Relaxed structures from a DFT study of Ga on Si's site next to a vacancy of C in SiC (P63mc)

They can include metastable forms and reference structures, such as a clean host or a free molecule. Learned potentials proposed many of the starting structures, and made any amorphous part.

A periodic cell (C199GaSi199, charge +1), relaxed in HSE06:
399
Lattice="15.3638 0 0 -7.6819 13.3055 0 0 0 20.1123" pbc="T T T"
C 0.001 0 1.887
C 6.147 0 1.883
C 9.219 0.001 1.885
C 12.292 0 1.888
C -1.535 2.662 1.886
C 1.539 2.661 1.886
C 4.613 2.662 1.88
C 7.684 2.662 1.885
C 10.756 2.662 1.888
C -3.073 5.324 1.887
C 0.001 5.325 1.886
C 3.074 5.323 1.884
C 6.146 5.323 1.885
C 9.219 5.323 1.885
C -4.609 7.984 1.885
C -1.538 7.986 1.88
C 1.539 7.986 1.88
C 4.61 7.984 1.885
C 7.682 7.984 1.885
C -6.145 10.645 1.885
C -3.072 10.645 1.883
C 0.001 10.646 1.883
C 3.074 10.646 1.885
C 6.146 10.644 1.885
C -4.607 13.303 1.88
Si 0.007 1.772 2.494
Si 3.082 1.77 2.505
Si 6.147 1.774 2.51
Si 9.216 1.773 2.51
Si 12.289 1.773 2.493
Si -1.535 4.442 2.494
Si 1.54 4.438 2.512
Si 4.61 4.435 2.512
Si 7.681 4.436 2.512
Si 10.752 4.439 2.509
Si -3.072 7.102 2.51
Si 0.001 7.107 2.505
Si 3.073 7.097 2.512
Si 6.146 7.096 2.512
Si 9.218 7.098 2.512
Si -4.607 9.759 2.512
Si -1.536 9.76 2.51
Si 1.537 9.759 2.51
Si 4.609 9.756 2.512
Si 7.683 9.757 2.512
Si -6.14 12.417 2.51
Si -3.07 12.418 2.51
Si 0 12.419 2.511
Si 3.071 12.417 2.51
Si 6.147 12.415 2.509
C 0.007 1.772 4.416
C 3.083 1.767 4.388
C 6.15 1.774 4.403
C 9.222 1.775 4.405
C 12.29 1.774 4.416
C -1.535 4.442 4.416
C 1.536 4.435 4.404
C 4.609 4.435 4.405
C 7.682 4.436 4.405
C 10.755 4.437 4.405
C -3.071 7.097 4.405
C -0.001 7.109 4.388
C 3.072 7.097 4.405
C 6.145 7.096 4.405
C 9.219 7.097 4.406
C -4.608 9.758 4.405
C -1.536 9.761 4.403
C 1.538 9.762 4.403
C 4.61 9.758 4.405
C 7.683 9.758 4.406
C -6.144 12.42 4.405
C -3.07 12.417 4.403
C 0.003 12.42 4.404
C 3.075 12.422 4.405
C 6.147 12.418 4.405
Si -1.533 2.663 4.879
Si 3.08 -0.001 5.025
Si 6.147 0 5.025
Si 9.218 0 5.026
Si 1.564 2.66 5.021
Si 4.614 2.66 5.023
Si 7.682 2.662 5.024
Si 10.745 2.669 5.018
Si 0.013 5.347 5.021
Si 3.074 5.323 5.027
Si 6.144 5.322 5.026
Si 9.213 5.326 5.024
Si 12.283 5.33 5.02
Si -4.61 7.985 5.024
Si -1.534 7.99 5.025
Si 1.537 7.988 5.023
Si 4.608 7.982 5.026
Si 7.681 7.983 5.026
Si -6.144 10.643 5.024
Si -3.071 10.646 5.026
Si 0.001 10.646 5.025
Si 3.074 10.644 5.024
Si 6.146 10.639 5.024
Si 4.611 13.293 5.018
Si 7.684 13.295 5.02
C 0.001 0.016 6.907
C 6.149 -0.001 6.911
C 9.22 0.001 6.912
C 12.291 0.015 6.906
C 1.598 2.6 6.868
C 4.62 2.657 6.91
C 7.69 2.659 6.911
C 10.768 2.654 6.906
C -3.058 5.316 6.907
C 3.066 5.319 6.913
C 6.144 5.322 6.913
C 9.219 5.322 6.913
C -0.023 5.406 6.868
C -4.607 7.982 6.912
C -1.546 8 6.911
C 1.538 7.995 6.91
C 4.608 7.983 6.913
C 7.681 7.983 6.913
C -6.145 10.647 6.912
C -3.072 10.645 6.912
C 0.001 10.648 6.911
C 6.145 10.646 6.913
C 3.075 10.652 6.911
C -4.599 13.289 6.911
Si 1.563 0.881 7.54
Si 4.613 0.884 7.541
Si 7.681 0.885 7.544
Si 10.745 0.882 7.55
Si 3.076 3.54 7.538
Si 6.148 3.549 7.543
Si 9.211 3.556 7.549
Si -1.529 6.235 7.54
Si 1.53 6.216 7.538
Si 4.604 6.206 7.543
Si 7.677 6.21 7.544
Si 10.745 6.212 7.549
Si -3.073 8.879 7.544
Si -0.001 8.876 7.541
Si 3.074 8.872 7.543
Si 6.144 8.866 7.544
Si 9.215 8.868 7.545
Si -4.602 11.527 7.544
Si -1.536 11.532 7.542
Si 1.534 11.531 7.544
Si 4.612 11.521 7.549
Si 7.679 11.522 7.549
Si 13.825 0.811 7.576
Ga 0.033 3.568 7.562
Si 12.224 3.585 7.576
C 1.538 0.886 9.431
C 4.609 0.886 9.433
C 7.681 0.887 9.434
C 10.751 0.885 9.434
C 13.823 0.895 9.434
C 3.065 3.544 9.432
C 6.144 3.548 9.433
C 9.219 3.547 9.435
C 12.295 3.541 9.434
C -1.537 6.212 9.431
C 1.529 6.205 9.432
C 4.606 6.208 9.434
C 7.681 6.208 9.434
C 10.755 6.207 9.434
C -3.074 8.871 9.434
C -0.001 8.871 9.433
C 3.071 8.869 9.433
C 6.144 8.87 9.434
C 9.217 8.87 9.434
C -4.609 11.53 9.434
C -1.537 11.531 9.434
C 1.535 11.531 9.434
C 4.608 11.533 9.435
C 7.68 11.533 9.434
C -0.02 3.537 9.53
Si 0.013 -0.001 10.059
Si 3.075 -0.001 10.058
Si 6.143 -0.001 10.057
Si -1.533 2.663 10.091
Si 1.532 2.657 10.072
Si 4.604 2.66 10.055
Si 7.677 2.659 10.058
Si 10.744 2.653 10.064
Si -3.067 5.335 10.059
Si -0.006 5.321 10.072
Si 3.067 5.319 10.054
Si 6.142 5.321 10.057
Si 9.216 5.323 10.06
Si -4.609 7.986 10.058
Si -1.536 7.986 10.058
Si 1.533 7.98 10.055
Si 4.607 7.981 10.057
Si 7.68 7.983 10.058
Si -6.143 10.643 10.058
Si -3.073 10.645 10.058
Si -0.002 10.643 10.057
Si 3.068 10.641 10.058
Si 6.145 10.642 10.06
Si 1.529 13.301 10.06
Si 4.597 13.301 10.064
C 3.072 0 11.942
C 6.145 0 11.942
C 9.217 0 11.942
C 12.29 0 11.943
C 15.361 0.002 11.94
C 4.608 2.66 11.941
C 7.681 2.661 11.941
C 10.754 2.66 11.943
C 3.07 5.321 11.94
C 6.144 5.322 11.941
C 9.217 5.322 11.942
C 12.291 5.319 11.94
C -1.537 7.984 11.942
C 1.535 7.983 11.941
C 4.608 7.982 11.941
C 7.681 7.983 11.942
C 10.754 7.982 11.941
C -3.073 10.644 11.942
C -0.001 10.644 11.942
C 3.072 10.644 11.941
C 6.144 10.644 11.942
C 9.217 10.644 11.941
C 1.54 2.656 11.955
C 13.815 2.654 11.963
C -0.002 5.328 11.955
Si 0 1.774 12.579
Si 3.075 1.772 12.578
Si 6.143 1.774 12.571
Si 9.214 1.773 12.573
Si 12.285 1.771 12.585
Si -1.537 4.436 12.579
Si 1.536 4.435 12.575
Si 4.607 4.435 12.571
Si 7.679 4.435 12.572
Si 10.753 4.436 12.573
Si -3.073 7.097 12.572
Si -0.001 7.099 12.578
Si 3.071 7.095 12.571
Si 6.144 7.095 12.571
Si 9.217 7.097 12.572
Si -4.609 9.757 12.571
Si -1.537 9.758 12.572
Si 1.535 9.756 12.571
Si 4.608 9.755 12.572
Si 7.681 9.756 12.572
Si -6.145 12.418 12.572
Si -3.073 12.418 12.572
Si -0.002 12.417 12.572
Si 3.07 12.416 12.573
Si 6.145 12.417 12.573
C -0.001 1.773 14.468
C 3.074 1.773 14.467
C 6.145 1.774 14.462
C 9.217 1.774 14.463
C 12.287 1.772 14.47
C -1.538 4.435 14.468
C 1.536 4.435 14.466
C 4.608 4.435 14.462
C 7.681 4.435 14.462
C 10.754 4.434 14.463
C -3.073 7.095 14.462
C -0.001 7.098 14.467
C 3.072 7.096 14.462
C 6.145 7.096 14.462
C 9.217 7.096 14.462
C -4.61 9.757 14.462
C -1.537 9.757 14.462
C 1.536 9.757 14.462
C 4.609 9.757 14.462
C 7.681 9.757 14.462
C -6.147 12.419 14.462
C -3.073 12.418 14.462
C -0.001 12.418 14.462
C 3.072 12.418 14.463
C 6.144 12.419 14.463
Si -0.001 -0.001 15.086
Si 3.073 -0.001 15.085
Si 6.145 0 15.083
Si 9.217 0 15.084
Si 1.537 2.661 15.086
Si 4.609 2.661 15.085
Si 7.68 2.661 15.084
Si 10.752 2.661 15.087
Si 13.826 2.66 15.087
Si -3.074 5.322 15.086
Si 0 5.323 15.086
Si 3.073 5.322 15.084
Si 6.144 5.322 15.083
Si 9.217 5.322 15.084
Si -4.61 7.983 15.083
Si -1.537 7.984 15.085
Si 1.536 7.984 15.085
Si 4.608 7.983 15.083
Si 7.681 7.983 15.084
Si -6.146 10.644 15.083
Si -3.073 10.644 15.083
Si 0 10.644 15.083
Si 3.072 10.643 15.084
Si 6.145 10.644 15.084
Si 4.607 13.303 15.087
C 0 -0.001 16.971
C 3.072 -0.001 16.97
C 6.146 0 16.969
C 9.218 0 16.97
C 12.291 -0.001 16.972
C -1.537 2.661 16.973
C 1.536 2.661 16.971
C 4.61 2.662 16.971
C 7.682 2.661 16.97
C 10.754 2.662 16.972
C -3.074 5.323 16.971
C 0 5.323 16.971
C 3.073 5.322 16.971
C 6.145 5.323 16.969
C 9.218 5.322 16.97
C -4.61 7.983 16.969
C -1.537 7.984 16.97
C 1.537 7.984 16.971
C 4.609 7.983 16.969
C 7.682 7.983 16.969
C -6.146 10.644 16.969
C -3.073 10.644 16.969
C 0 10.645 16.969
C 3.073 10.645 16.97
C 6.145 10.644 16.97
Si 1.537 0.887 17.597
Si 4.609 0.887 17.597
Si 7.682 0.887 17.597
Si 10.754 0.887 17.598
Si 13.828 0.886 17.597
Si 0.001 3.549 17.597
Si 3.073 3.549 17.598
Si 6.146 3.549 17.597
Si 9.217 3.549 17.598
Si 12.29 3.549 17.597
Si -1.537 6.21 17.597
Si 1.537 6.21 17.598
Si 4.609 6.21 17.597
Si 7.681 6.21 17.597
Si 10.754 6.21 17.597
Si -3.074 8.871 17.597
Si 0 8.871 17.597
Si 3.073 8.871 17.597
Si 6.145 8.87 17.597
Si 9.218 8.87 17.597
Si -4.609 11.531 17.597
Si -1.537 11.532 17.597
Si 1.536 11.531 17.597
Si 4.609 11.53 17.598
Si 7.682 11.531 17.597
C 1.537 0.887 19.49
C 4.61 0.887 19.489
C 7.683 0.888 19.49
C 10.755 0.888 19.491
C 13.828 0.887 19.492
C 0.001 3.549 19.491
C 3.074 3.549 19.49
C 6.147 3.549 19.489
C 9.219 3.549 19.491
C 12.291 3.549 19.492
C -1.536 6.21 19.49
C 1.537 6.21 19.49
C 4.61 6.21 19.49
C 7.682 6.21 19.49
C 10.755 6.21 19.491
C -3.074 8.871 19.488
C 0 8.871 19.489
C 3.074 8.871 19.489
C 6.146 8.871 19.49
C 9.218 8.87 19.49
C -4.609 11.531 19.488
C -1.536 11.532 19.489
C 1.537 11.532 19.49
C 4.61 11.532 19.491
C 7.682 11.531 19.491
Si 0.002 -0.001 20.107
Si 6.146 0 20.108
Si 9.218 0 20.109
Si 12.291 -0.001 20.107
Si -1.535 2.662 20.102
Si 1.539 2.661 20.107
Si 4.612 2.662 20.107
Si 7.682 2.661 20.109
Si 10.754 2.662 20.107
Si -3.073 5.325 20.107
Si 0.001 5.324 20.107
Si 3.074 5.323 20.109
Si 6.146 5.323 20.109
Si 9.218 5.323 20.109
Si -4.609 7.985 20.109
Si -1.537 7.986 20.107
Si 1.538 7.985 20.107
Si 4.61 7.984 20.109
Si 7.682 7.984 20.109
Si -6.144 10.644 20.109
Si -3.072 10.645 20.108
Si 0 10.645 20.108
Si 3.073 10.644 20.109
Si 6.146 10.644 20.109
Si -4.607 13.304 20.107

A periodic cell (C199GaSi199, net moment 1 μB), relaxed in HSE06:
399
Lattice="15.3638 0 0 -7.6819 13.3055 0 0 0 20.1123" pbc="T T T"
Si 3.073 0 -0.001
Si -1.536 2.661 -0.001
Si 1.539 2.664 0
Si 10.756 2.66 -0.002
Si -3.071 5.322 -0.002
Si -1.529 7.983 -0.002
Si 0.003 10.643 -0.001
Si 1.54 13.299 -0.002
Si 4.61 13.301 -0.002
Si 7.681 13.302 0
C 6.124 5.243 1.833
C 7.74 8.042 1.833
C 3.069 0.002 1.885
C 6.143 0.001 1.884
C -1.537 2.662 1.885
C 1.541 2.674 1.887
C 4.597 2.653 1.884
C 7.684 2.652 1.882
C 10.755 2.66 1.885
C -3.072 5.323 1.885
C 0.005 5.328 1.886
C 9.213 5.325 1.882
C 3.106 5.381 1.889
C -4.6 7.986 1.882
C -1.528 7.987 1.885
C 1.553 8 1.885
C -3.075 10.647 1.884
C -0.006 10.648 1.886
C 3.067 10.623 1.885
C 6.111 10.586 1.889
C -6.144 10.659 1.884
C 1.538 13.296 1.885
C 4.606 13.298 1.886
C 7.673 13.295 1.887
Si -0.003 1.776 2.516
Si 3.071 1.772 2.514
Si 6.141 1.776 2.512
Si 9.219 1.771 2.513
Si 12.29 1.773 2.515
Si -1.536 4.437 2.515
Si 4.614 4.428 2.509
Si 7.671 4.436 2.504
Si 10.75 4.438 2.512
Si 1.547 4.461 2.519
Si -3.07 7.097 2.513
Si 0.006 7.097 2.52
Ga 6.135 7.102 2.498
Si 9.212 7.106 2.504
Si -4.613 9.761 2.512
Si -1.541 9.761 2.515
Si 1.522 9.766 2.522
Si 7.691 9.757 2.509
Si -6.145 12.421 2.514
Si -3.076 12.421 2.513
Si -0.005 12.421 2.515
Si 3.075 12.413 2.52
Si 6.129 12.397 2.519
Si 3.078 7.162 2.581
Si 4.555 9.721 2.582
C -0.003 1.776 4.406
C 3.07 1.776 4.406
C 6.141 1.777 4.404
C 9.214 1.778 4.405
C 12.288 1.774 4.406
C -1.538 4.438 4.406
C 1.536 4.441 4.408
C 4.604 4.438 4.405
C 7.67 4.444 4.401
C 10.75 4.438 4.404
C -3.078 7.098 4.405
C -0.003 7.101 4.409
C 3.061 7.103 4.449
C 9.205 7.102 4.401
C -4.613 9.76 4.404
C -1.541 9.76 4.407
C 1.53 9.761 4.412
C 4.598 9.765 4.45
C 7.677 9.76 4.405
C -6.148 12.42 4.406
C -3.076 12.421 4.406
C -0.005 12.421 4.407
C 3.067 12.419 4.409
C 6.14 12.416 4.408
C 6.114 7.114 4.493
Si 3.069 0.002 5.028
Si 6.141 0.004 5.027
Si 9.212 0.005 5.028
Si 12.288 0.001 5.03
Si 15.362 0.001 5.026
Si 1.535 2.663 5.026
Si 4.606 2.665 5.027
Si 7.675 2.669 5.024
Si 10.751 2.664 5.026
Si 13.825 2.663 5.027
Si -0.002 5.325 5.03
Si 3.073 5.318 5.039
Si 6.133 5.334 5.037
Si 9.209 5.328 5.021
Si 12.286 5.324 5.026
Si -1.543 7.986 5.028
Si 1.523 7.992 5.047
Si 7.666 7.988 5.037
Si 10.744 7.985 5.024
Si -3.079 10.647 5.027
Si -0.008 10.649 5.032
Si 6.149 10.647 5.039
Si 9.214 10.645 5.027
Si 3.059 10.652 5.047
Si 4.603 7.987 5.078
C 3.07 0.002 6.914
C 6.142 0.002 6.913
C 9.214 0.003 6.914
C 12.288 0.001 6.915
C 15.361 0.001 6.913
C 1.534 2.664 6.913
C 4.606 2.662 6.914
C 7.678 2.664 6.912
C 10.752 2.663 6.912
C 13.825 2.663 6.913
C -0.002 5.325 6.915
C 3.071 5.323 6.922
C 6.141 5.319 6.925
C 9.214 5.325 6.91
C 12.288 5.324 6.912
C -1.54 7.986 6.914
C 1.529 7.989 6.927
C 7.682 7.989 6.925
C 10.751 7.985 6.912
C -6.148 10.646 6.914
C -3.076 10.646 6.913
C -0.005 10.648 6.917
C 3.064 10.648 6.927
C 6.144 10.646 6.923
C 4.596 7.991 6.951
Si 1.534 0.889 7.541
Si 4.606 0.889 7.542
Si 7.678 0.891 7.541
Si 10.751 0.89 7.542
Si 13.825 0.889 7.542
Si -0.002 3.55 7.542
Si 3.071 3.548 7.546
Si 6.143 3.549 7.546
Si 12.288 3.55 7.541
Si 9.215 3.551 7.54
Si -1.54 6.211 7.542
Si 1.533 6.211 7.547
Si 7.678 6.212 7.544
Si 10.75 6.211 7.54
Si -3.078 8.872 7.541
Si -0.008 8.874 7.549
Si 9.217 8.873 7.546
Si -4.612 11.533 7.542
Si -1.542 11.535 7.543
Si 1.529 11.536 7.549
Si 4.606 11.533 7.548
Si 7.681 11.533 7.546
Si 4.607 6.209 7.555
Si 3.064 8.876 7.562
Si 6.144 8.872 7.555
C 1.535 0.888 9.433
C 4.607 0.888 9.434
C 7.68 0.888 9.433
C 10.753 0.888 9.434
C 13.826 0.888 9.434
C -0.002 3.549 9.434
C 3.071 3.548 9.437
C 6.144 3.547 9.437
C 9.217 3.549 9.432
C 12.29 3.549 9.433
C -1.538 6.211 9.434
C 1.534 6.211 9.438
C 4.607 6.209 9.444
C 7.681 6.21 9.436
C 10.753 6.21 9.432
C -3.075 8.872 9.433
C -0.004 8.873 9.439
C 3.067 8.874 9.448
C 6.145 8.873 9.444
C 9.219 8.873 9.437
C -4.611 11.533 9.434
C -1.539 11.533 9.435
C 1.532 11.534 9.439
C 4.607 11.533 9.438
C 7.681 11.533 9.437
Si -0.001 0.002 10.056
Si 3.071 0.001 10.055
Si 6.144 0.001 10.055
Si 9.216 0.002 10.056
Si 12.289 0.002 10.056
Si -1.538 2.662 10.055
Si 1.535 2.661 10.055
Si 4.608 2.661 10.056
Si 7.681 2.661 10.055
Si 10.753 2.662 10.054
Si -3.075 5.323 10.054
Si -0.002 5.323 10.056
Si 3.071 5.322 10.059
Si 6.145 5.321 10.057
Si 9.217 5.323 10.054
Si -4.61 7.984 10.055
Si -1.539 7.984 10.056
Si 1.532 7.985 10.061
Si 4.607 7.985 10.06
Si 7.683 7.984 10.057
Si -6.146 10.646 10.057
Si -3.075 10.645 10.055
Si -0.004 10.647 10.058
Si 3.069 10.648 10.061
Si 6.145 10.647 10.059
C 0 0.001 11.941
C 3.072 0 11.941
C 6.145 0 11.941
C 9.218 0 11.942
C 12.291 0.001 11.942
C -1.537 2.661 11.941
C 1.535 2.661 11.941
C 4.609 2.66 11.942
C 7.683 2.66 11.941
C 10.755 2.661 11.94
C -3.073 5.322 11.94
C -0.001 5.322 11.942
C 3.071 5.321 11.943
C 6.146 5.321 11.941
C 9.22 5.322 11.939
C -4.608 7.983 11.941
C -1.537 7.983 11.942
C 1.534 7.983 11.945
C 4.609 7.984 11.944
C 7.684 7.983 11.942
C -6.145 10.645 11.942
C -3.073 10.645 11.941
C -0.001 10.645 11.944
C 3.072 10.646 11.945
C 6.146 10.646 11.943
Si 0 1.774 12.571
Si 3.072 1.774 12.569
Si 6.146 1.774 12.569
Si 9.219 1.774 12.569
Si 12.291 1.775 12.57
Si -1.537 4.435 12.57
Si 1.535 4.434 12.569
Si 4.609 4.434 12.568
Si 7.684 4.434 12.567
Si 10.756 4.435 12.569
Si -3.072 7.096 12.57
Si -0.001 7.096 12.571
Si 3.072 7.096 12.569
Si 6.147 7.096 12.567
Si 9.22 7.095 12.567
Si -4.609 9.757 12.569
Si -1.537 9.757 12.571
Si 1.536 9.758 12.572
Si 4.609 9.758 12.569
Si 7.683 9.758 12.569
Si -6.146 12.419 12.569
Si -3.073 12.419 12.57
Si 0 12.419 12.571
Si 3.073 12.42 12.571
Si 6.146 12.42 12.569
C 0.001 1.774 14.463
C 3.073 1.773 14.46
C 6.147 1.773 14.461
C 9.221 1.772 14.46
C 12.293 1.773 14.462
C -1.535 4.434 14.462
C 1.536 4.433 14.46
C 4.61 4.434 14.459
C 7.687 4.432 14.457
C 10.758 4.433 14.461
C -3.069 7.095 14.46
C 0.001 7.095 14.462
C 3.074 7.095 14.459
C 6.149 7.094 14.456
C 9.223 7.094 14.457
C -4.608 9.757 14.461
C -1.535 9.757 14.463
C 1.538 9.757 14.463
C 4.611 9.757 14.459
C 7.684 9.757 14.459
C -6.145 12.419 14.461
C -3.072 12.418 14.462
C 0.001 12.418 14.463
C 3.075 12.418 14.462
C 6.147 12.42 14.46
Si 0.001 0 15.084
Si 3.073 0 15.083
Si 6.146 -0.001 15.083
Si 12.293 0 15.083
Si -1.535 2.66 15.084
Si 1.537 2.66 15.084
Si 4.609 2.66 15.08
Si 7.685 2.659 15.079
Si 10.757 2.66 15.083
Si -3.071 5.321 15.083
Si 0.001 5.321 15.083
Si 3.072 5.32 15.076
Si 6.151 5.319 15.074
Si 9.222 5.32 15.08
Si -4.605 7.982 15.079
Si -1.534 7.982 15.083
Si 1.539 7.982 15.081
Si 4.612 7.982 15.073
Si 7.687 7.98 15.074
Si -6.144 10.645 15.08
Si -3.072 10.644 15.083
Si 0.001 10.644 15.084
Si 3.075 10.643 15.081
Si 6.148 10.646 15.076
Si 1.538 13.304 15.083
C 3.074 0 16.969
C -1.534 2.66 16.97
C 1.538 2.66 16.971
C 4.609 2.659 16.965
C 7.688 2.656 16.963
C 10.758 2.659 16.969
C -3.069 5.321 16.969
C 0.003 5.321 16.97
C 3.072 5.319 16.959
C 6.154 5.315 16.956
C 9.223 5.319 16.965
C -4.602 7.981 16.963
C -1.531 7.982 16.97
C 1.541 7.981 16.967
C 4.616 7.979 16.957
C 7.692 7.979 16.956
C -6.144 10.646 16.965
C -3.071 10.644 16.969
C 0.003 10.643 16.97
C 3.077 10.642 16.968
C 6.148 10.647 16.959
C -7.68 13.304 16.971
C -1.535 13.304 16.969
C 1.54 13.301 16.97
C 4.612 13.304 16.97
Si 1.538 0.886 17.6
Si 4.61 0.886 17.597
Si 7.685 0.883 17.596
Si 10.757 0.885 17.598
Si 13.829 0.886 17.599
Si 0.002 3.547 17.599
Si 3.076 3.549 17.598
Si 6.149 3.539 17.587
Si 9.221 3.546 17.596
Si 12.293 3.547 17.598
Si -1.533 6.208 17.598
Si 1.54 6.207 17.595
Si 4.616 6.198 17.57
Si 7.687 6.206 17.591
Si 10.758 6.208 17.596
Si -3.068 8.87 17.596
Si 0.006 8.869 17.598
Si 3.081 8.866 17.586
Si 6.159 8.87 17.57
Si 9.228 8.871 17.587
Si -4.607 11.531 17.597
Si -1.534 11.53 17.598
Si 1.541 11.527 17.598
Si 4.613 11.529 17.595
Si 7.683 11.529 17.598
C 1.536 0.887 19.493
C 4.609 0.885 19.488
C 7.687 0.879 19.488
C 10.757 0.884 19.491
C 13.828 0.885 19.491
C 0.002 3.549 19.491
C 6.15 3.53 19.469
C 9.22 3.545 19.488
C 12.293 3.547 19.49
C 3.075 3.553 19.494
C -1.532 6.209 19.491
C 1.543 6.21 19.489
C 4.62 6.182 19.452
C 7.685 6.208 19.482
C 10.758 6.209 19.488
C -3.064 8.87 19.488
C 0.011 8.868 19.492
C 3.089 8.861 19.487
C 6.174 8.874 19.453
C 9.236 8.875 19.469
C -4.607 11.533 19.488
C -1.533 11.53 19.49
C 1.544 11.523 19.492
C 4.612 11.526 19.49
C 7.678 11.527 19.495
Si 4.654 7.956 20.03
Si 6.146 -0.001 20.11
Si 4.612 2.659 20.109
Si 7.684 2.655 20.107
Si 0.004 5.323 20.11
Si 3.084 5.333 20.108
Si 6.152 5.299 20.093
Si 9.218 5.322 20.108
Si -4.603 7.985 20.107
Si 1.55 7.981 20.108
Si 7.705 7.989 20.093
Si -6.142 10.643 20.109
Si -3.071 10.644 20.11
Si 3.082 10.634 20.108
Si 6.142 10.629 20.108
